Simulation summary

Si on Hf's site next to Y on Hf's site in HfO2 (Pca21) (charge 0, spin 1/2, about C1 symmetry, nucleus: Hf with 7 O at 2.08 to 2.34 Å, 3.38 Å from the atom with the most spin) was studied in DD-PBE0 on HSE06 geometries (remark: a lower, rearranged state exists; the electron may be partly the host's own), where its net spin on the atom (in its Voronoi cell) equals -0.003 electrons.

Within DFT-PBEsol, the band of the bend of OH bonded to two La (the highest in wavenumber of 3 such; one mode per cell) at the reacting site before the step O-H* + MoO2Cl2 → O-MoO2Cl* + HCl on hexagonal La<sub>2</sub>O<sub>3</sub>(0001) hydroxylated to 10.0 OH groups per nm² (in-plane cell area of 1.2 nm²) (remark: such values missed their lab check in r2SCAN+rVV10; one of several forms of this termination) is found to have a harmonic wavenumber of 802 cm-1.